First-principles data

compound, symmetry, system, theory, remark, result
GaN, -, "V_Ga-O_N associate, charge 0, spin 1, about Cs symmetry, nucleus: Ga with 4 N at 1.93 to 1.94 Å, 1.93 Å from the atom with the most spin, mean of 2 alike", r²SCAN on HSE06 geometries, the ground state is unsure, nuclear quadrupole coupling constant (NQCC) of gallium-69 7.21 MHz; Voronoi spin population of the atom -0.003 electrons
InGaZnO4, P2/m, "vacancy of In next to a vacancy of O, Ga and Zn ordered in rows, charge 0, spin 1/2, on the In site with 6 O at a mean 2.19 Å and the O site with 3 In and 1 Zn at a mean 2.12 Å, about Cs symmetry, nucleus: Ga with 5 O at 1.87 to 2.17 Å, 4.81 Å from the atom with the most spin, mean of 2 alike", HSE, -, nuclear quadrupole coupling constant (NQCC) of gallium-69 8.62 MHz; asymmetry of the EFG tensor 0.55; Voronoi spin population of the atom 0.000 electrons
beta-Ga2O3, -, "point defect Zn_Ga, charge 0, spin 1/2, on the Ga site with 4 O at a mean 1.84 Å, about Cs symmetry, nucleus: Ga with 6 O at 1.92 to 2.08 Å, 2.05 Å from the atom with the most spin, mean of 2 alike", HSE, -, nuclear quadrupole coupling constant (NQCC) of gallium-69 14.3 MHz; asymmetry of the EFG tensor 0.61; Voronoi spin population of the atom -0.006 electrons; s-orbital spin population in the atom's PAW sphere -0.003 electrons; spin-up minus spin-down p occupation in the atom's PAW sphere -0.006 electrons; Nd↑ − Nd↓ in the atom's PAW sphere -0.001 electrons